Compound	Symmetry	Case	Theory	Strain energy [meV/atom]	Average in-plane stress (σxx + σyy)/2 (tensile > 0) [GPa]
Ge2BiSb3Te8	R3m, no. 160	+1.5% biaxial strain in the (0001) plane	optB88-vdW	2.956	0.933